Computed values

At the HSE level, Mo$_{9}$TiHf$_{2}$ [Immm, no. 71] shows a formation energy of -0.04 eV/atom.
According to HSE, Zr$_{4}$Mg$_{5}$ [I4/mmm, no. 139] (+1% biaxial strain parallel to (110)) has a density of states within about 0.2 eV of the Fermi level of 0.461 states/eV per atom, an energy relative to the unstrained cell of 1.290 meV/atom and a mean in-plane stress, positive in tension of 0.906 GPa.
At the DD-r2SCANH level, cyclooctasulfur monoxide (S$_{8}$O) [Pca2$_{1}$, no. 29] shows a theoretical smallest direct gap of 3.958 eV.
At the GGA-PBEsol level, Ni$_{2}$TiSb [Fm$\bar{3}$m, no. 225] shows a density of states within about 0.2 eV of the Fermi level of 0.554 states/eV per atom and a mean Fermi velocity of 3.927 10⁵ m/s.
According to DFT-LDA, Mn3Ge [Pm-3m] (-1.5% uniaxial strain along [001]) has a net magnetic moment of 1.18 μB/atom. Experimentally, unstrained Mn3Ge (D0_22, I4/mmm) has a saturation moment per atom of 0.23 μB (298 K, composition Mn3.4Ge).
According to r²SCAN, AlInIr$_{6}$ [P4/mmm, no. 123] has a density of states within about 0.2 eV of the Fermi level of 0.980 states/eV per atom.
At the B3PW91 level, SnAsS3 [C2/m] shows a theoretical smallest direct gap of 2.505 eV and a median energy of the optical transitions of 5.024 eV.
According to GGA-PBEsol, AlAu$_{3}$Sr$_{2}$Ge$_{4}$ [P$\bar{4}$m2, no. 115] has a density of states within about 0.2 eV of the Fermi level of 0.305 states/eV per atom.